Computed values

gas-phase ligand exchange Cu(dmap)2 + Al(CH3)2Cl → Cu(dmap)Cl + Al(dmap)(CH3)2, dmap: 1-dimethylamino-2-propoxide | PW6B95-D3(BJ)//ωB97X-D3(BJ) (remark: not checked against measurements) | H(products) − H(reactants) at 298 K: -70.5 kJ mol⁻¹